Within r2SCAN, the Ba₂MgBi₂ (110) surface (Cmc2₁) (d_slab = 14.4 Å) is found to have a surface energy of 0.66 J/m².
Within PET-MAD-S 1.6 (machine-learned potential), the Pt₈In (001) surface (I4/mmm) (d_slab = 7.9 Å) is found to have a surface energy of 1.85 J/m².
the Y₂Mo₂Ge₂C (100) surface (C2/m) (d_slab = 13.7 Å) was studied in HSE06 (remark: doubtful: it includes the strain energy of another functional's geometry), where its surface energy equals 2.44 J/m².
Within r2SCAN+D4, the (10-10) surface of Cs2CaCdI6 (P-3m1) (21.4 Å film) is found to have a surface energy of 0.11 J/m².
the Ti₃Ir₂Ge₃ (101̄0) surface (P6̄2m) (d_slab = 12.2 Å) was studied in HSE06 (remark: doubtful: it includes the strain energy of another functional's geometry), where its surface energy equals 2.22 J/m².
Within r2SCAN, the ScHfAg₄ (110) surface (P4/mmm) (d_slab = 9.9 Å) is found to have a surface energy of 1.32 J/m².
the Y₂Hf₂N₃ (001) surface (C2/m) (d_slab = 10.9 Å) was studied in r2SCAN+SOC (remark: doubtful: it includes the strain energy of another functional's geometry), where its surface energy equals 1.80 J/m².
the V₅Co₈ (101̄1) surface (R3̄m) (d_slab = 3.9 Å) was studied in PBEsol, where its surface energy equals 3.11 J/m².
Within PBEsol, the (11-20) surface of TlAsTe2 (R3m) (8.3 Å film) is found to have a surface energy of 0.26 J/m².
The (010) surface of orthorhombic ZnGeN2 (Pna21) (16.0 Å film) was studied in PBEsol, where its surface energy equals 1.83 J/m².
Within r2SCAN, the CsVI₃ (101̄0) surface (P6₃/mmc) (d_slab = 13.8 Å) (remark: not the ground state) is found to have a surface energy of 0.09 J/m².
The (100) surface of CeCu2Si2 (I4/mmm) (8.1 Å film) was studied in HISS (remark: doubtful: it includes the strain energy of another functional's geometry), where its surface energy equals 1.85 J/m².
the AuAl (001) surface (P4/nmm) (d_slab = 5.3 Å) was studied in HSE06 (remark: doubtful: it includes the strain energy of another functional's geometry), where its surface energy equals 0.86 J/m².
Within PBEsol, the ScHfP₂ (110) surface (I4₁/amd) (d_slab = 7.4 Å) is found to have a surface energy of 1.79 J/m².
Within optB88-vdW, the (11-20) surface of CaLaAsSe (R3m) (6.4 Å film) (remark: doubtful: it includes the strain energy of another functional's geometry) is found to have a surface energy of 1.21 J/m².
the BaMnN₃ (100) surface (Cmcm) (d_slab = 4.2 Å) was studied in r2SCAN, where its surface energy equals 0.92 J/m².
Within MACE-MPA-0 (machine-learned potential), the TiNbVIr (110) surface (F4̄3m) (d_slab = 6.5 Å) is found to have a surface energy of 2.31 J/m².
The (100) surface of TiNbGe2Si2 (C2) (4.3 Å film) was studied in r2SCAN, where its surface energy equals 1.45 J/m².
the VSn (001) surface (I4/mmm) (d_slab = 7.4 Å) was studied in rSCAN (remark: doubtful: it includes the strain energy of another functional's geometry), where its surface energy equals 0.67 J/m².
the V₅S₄ (101) surface (I4/m) (d_slab = 5.9 Å) was studied in r2SCAN, where its surface energy equals 1.60 J/m².
the ZrRhAs (110) surface (F4̄3m) (d_slab = 6.4 Å) was studied in r2SCAN, where its surface energy equals 1.81 J/m².
Within MS-PBEl, the Y₅AgIn₄ (101) surface (P4/mmm) (d_slab = 10.5 Å) (remark: doubtful: it includes the strain energy of another functional's geometry) is found to have a surface energy of 1.20 J/m².
the SrPd₂Sb (100) surface (Pnma) (d_slab = 11.6 Å) was studied in PBEsol, where its surface energy equals 1.06 J/m².
Within PET-OMAD-S (machine-learned potential), the Mg₂CdZnSe₄ (112̄0) surface (P3m1) (d_slab = 4.2 Å) is found to have a surface energy of 0.34 J/m².